DFT results

| crystal | space group | theory | atomic volume [Å³ per atom] |
|---|---|---|---|
| Sc5MgSe6 | C2/m, monoclinic | GGA-PBEsol | 19.7 |
| Cu2AgAsS4 | Pmn21, orthorhombic | r²SCAN | 19.4 |
| MgBaPH | P4/nmm, tetragonal | HSE | 22.0 |
| Ti2Ni2Ga | P4/mbm | r²SCAN+rVV10 | 13.5 |